Task: estimate the LDA on r2SCAN+rVV10 geometries result for a vacuum-separated Hf0.5Zr0.5O2 (001) slab containing 6 cation planes and constructed from the tetragonal structure (space group P42/nmc) (hkl relative to a 3.6 Å × 3.6 Å × 5.2 Å cell, alternating Hf and Zr cation planes, each surface covered with 2 H2O per 26 Å² cell) (remark: not checked against measurements; it may have no barrier to the lower form; only metastable).
Answer: E_rel w.r.t. monoclinic P21/c bulk and H2O(g) at 0 K -34.5 meV per cation

Task: estimate the r2SCAN on r2SCAN+rVV10 geometries result for a slab model of the monoclinic HfO2 (-111) surface (P21/c, free-standing, 5 cation layers) (H2O adsorbed on both faces, 2 per 44 Å² on each) (remark: not checked against measurements).
Answer: E_rel w.r.t. monoclinic P21/c bulk and H2O(g) at 0 K 60.1 meV per cation

Task: estimate the r2SCAN on r2SCAN+rVV10 geometries result for a slab model of the monoclinic ZrO2 (111) surface (P21/c, free-standing, 5 cation layers) (H2O adsorbed on both faces, 5 per 49 Å² on each) (remark: not checked against measurements).
Answer: E_rel w.r.t. monoclinic P21/c bulk and H2O(g) at 0 K -135.0 meV per cation